First-principles data

NbPdGe (P-62m) | MS-PBEl (remark: doubtful: the average over energy may be far from the value at the Fermi level itself, and can even change the other way) | average DOS within approximately ±0.4 eV of the Fermi level: 0.696 states/eV per atom